Q: What does PET-MAD-S 1.6 (machine-learned potential) give for Cd2Zn4Se4STe (space group P1)?
A: The lowest optical phonon at the zone centre (negative if imaginary) is 44.59 cm⁻¹.

Task: estimate the PET-MAD-S 1.6 (machine-learned potential) result for Zn2STe (space group P3m1).
Answer: lowest optical phonon at the zone centre (negative if imaginary) 31.05 cm⁻¹